Simulation summary

| compound | space group | method | formation energy [eV/atom] | experiment |
|---|---|---|---|---|
| BN | F-43m | r2SCANh | -1.35 | formation enthalpy = -266.1 kJ/mol (cubic (c-BN), 298 K) |
| Gd8Bi2O15 | P-3m1, trigonal | DFT-r2SCAN | -3.18 | - |
| KCu2GeSe4 | I-42m, tetragonal | r2SCAN+rVV10 | -0.47 | - |
| BaBiO3 | P2_1/c, monoclinic | DFT-r2SCAN | -1.93 | - |
| Sr4La3Ge13 | Cmcm | DFT-r2SCAN | -0.65 | - |
| LuScPd | I4_1/amd, tetragonal | BEEF-vdW | -0.63 | - |
| Ca2Pd7ZnP3 | I-4m2 | DFT-r2SCAN | -0.84 | - |
| FeBe2 | P6_3/mmc, hexagonal | DFT-r2SCAN | -0.23 | - |
| ThCuAl | P6_3/mmc, hexagonal | DFT-r2SCAN | -0.29 | - |
| ScTiO | P4/nmm, tetragonal | DFT-r2SCAN | -2.11 | - |
| Mg8Cd8Zn15SnTe32 | P-4 | HSEsol | -0.64 | - |
| Zn2Pd2W3MoS16 | Cmm2 | r2SCAN+rVV10 | -0.48 | - |